Computed values

Compound, Space group, System, Method, Remark, Result
L10 GaMn, -, "(110) facet, 11.3 Å slab", PW91, -, DOS near E_F (about ±0.2 eV) 0.604 states/eV per atom; spin polarization ratio near the Fermi energy 4.51 %; largest atomic spin magnetic moment 2.697 μ_B
B2 AlFe, -, "(110) facet, 10.1 Å slab", DFT-PBEsol, -, DOS near E_F (about ±0.2 eV) 0.985 states/eV per atom; spin polarization ratio near the Fermi energy -53.42 %; largest atomic spin magnetic moment 1.899 μ_B
CrTi3CN3, #8, "(010) facet, 7.5 Å slab", DFT-PBEsol, -, DOS near E_F (about ±0.2 eV) 0.451 states/eV per atom; spin polarization ratio near the Fermi energy -5.06 %; largest atomic spin magnetic moment 1.452 μ_B
SrAs, #189, "(10-10) facet, 14.3 Å slab", DFT-PBEsol, doubtful, DOS near E_F (about ±0.2 eV) 0.246 states/eV per atom
WZrSi, #46, -, DFT-PBEsol, -, DOS near E_F (about ±0.2 eV) 0.545 states/eV per atom; G_Hill 105.7 GPa; polycrystalline Young's modulus (Hill) 269.6 GPa
ordered Hf0.5Ti0.5C, #123, "(110) facet, 8.9 Å slab", rev-vdW-DF2, -, DOS near E_F (about ±0.2 eV) 0.173 states/eV per atom
AlB2-type TaB2, P6/mmm, "(11-20) surface, 9.3 Å film", rSCAN, -, DOS near E_F (about ±0.2 eV) 0.266 states/eV per atom
Al9Rh2, -, "film with its surfaces parallel to the (001) planes, roughly 9 Å in thickness, outermost Al sites occupied by Pt", DFT-r2SCAN, -, DOS near E_F (about ±0.2 eV) 0.426 states/eV per atom
TiSe, #194, "(10-10) facet, 8.7 Å slab", DFT-PBEsol, -, DOS near E_F (about ±0.2 eV) 1.158 states/eV per atom
Ta3CN2, Amm2, "(010) surface, 13.5 Å film", DFT-PBE, -, DOS near E_F (about ±0.2 eV) 0.352 states/eV per atom
PbCdNa2, #216, "(110) facet, 10.6 Å slab", DFT (LDA), doubtful, DOS near E_F (about ±0.2 eV) 0.187 states/eV per atom
WC-type NbN, -, -, DFT-r2SCAN, -, DOS near E_F (about ±0.2 eV) 0.085 states/eV per atom
W5Ta, #10, -, DFT (LDA), -, DOS near E_F (about ±0.2 eV) 0.378 states/eV per atom
FeCoB2, P21/m, "(010) surface, 7.5 Å film", DFT-PBE, -, DOS near E_F (about ±0.2 eV) 0.607 states/eV per atom; spin polarization ratio near the Fermi energy -59.35 %; largest atomic spin magnetic moment 1.851 μ_B
WC-type MoC, -, "(11-20) facet, 5.8 Å slab", DFT-PBE, -, DOS near E_F (about ±0.2 eV) 0.565 states/eV per atom
1T-PtSe2, -, -, DFT (LDA), doubtful: it relaxed to a cell whose proportions differ from the given one's by over 8%, DOS near E_F (about ±0.2 eV) 0.274 states/eV per atom; average electron speed at the Fermi level 4.938 10⁵ m/s
MoHfN2, #187, "(11-20) facet, 7.3 Å slab", DFT-PBEsol, -, DOS near E_F (about ±0.2 eV) 0.547 states/eV per atom
ScCu2N2I, #119, "(100) facet, 6.1 Å slab", DFT-PBE, -, DOS near E_F (about ±0.2 eV) 0.544 states/eV per atom
3C-Ag, -, "(001) facet, 8.1 Å slab", SCC-DFTB (tight binding), -, DOS near E_F (about ±0.2 eV) 0.280 states/eV per atom
orthorhombic PtSi, -, "(010) facet, 7.2 Å slab", DFT-r2SCAN, -, DOS near E_F (about ±0.2 eV) 0.349 states/eV per atom
NbSTe, #160, -, PBE+D3(BJ), -, DOS near E_F (about ±0.2 eV) 0.825 states/eV per atom; average electron speed at the Fermi level 3.296 10⁵ m/s
Ag4Te3, R-3m, -, DFT-PBEsol, -, DOS near E_F (about ±0.2 eV) 0.544 states/eV per atom
SnCuAg2, #11, "(100) facet, 9.8 Å slab", DFT-PBEsol, -, DOS near E_F (about ±0.2 eV) 0.273 states/eV per atom
In, I4/mmm, "(001) surface, 11.4 Å film", DFT-PBE, doubtful, DOS near E_F (about ±0.2 eV) 0.629 states/eV per atom